Computed values

## CaLa2GaO in P4/mmm
r2SCAN results
gallium 4p occupation number per atom: 2.5
normalized first moment of the occupied Ga 4p projected density of states about EF: -1.39 eV
oxygen 2p occupation number per atom: 4.9
normalized first moment of the occupied O 2p projected density of states about EF: -5.69 eV

## TmMoO4 in C2/c
r2SCAN+U results
thulium 5d occupation number per atom: 1.1
occupied Tm 5d band center relative to the valence band maximum: -4.66 eV
molybdenum 4d occupation number per atom: 3.5
occupied Mo 4d band center relative to the valence band maximum: -4.94 eV
oxygen 2p occupation number per atom: 4.9
occupied O 2p band center relative to the valence band maximum: -3.96 eV